Calculated properties

compound; symmetry; case; method; remark; result
La4In2O; I4/mmm; -; r²SCAN; -; near-Fermi-level density of states (DOS, window half-width ≈ 0.2 eV) 0.592 states/eV per atom
Cu3Au-type Pd₃Sn; -; Mn_Pd, 1 in 24; r²SCAN; doubtful; substitutional energy 0.03 eV
Al1 B1 Cu2 S4; I-4; Zn_Al, 1 in 4; GGA-PBEsol; doubtful: the moment doesn't fit the electron count, so bands are partly filled on this k-mesh; "net magnetic moment of the simulation cell (spin only) 0.752 μ_B; maximum local spin moment 0.063 μ_B"
Cl2 N2 S3; -; 2D form; HSE; doubtful; VBM depth below vacuum 6.99 eV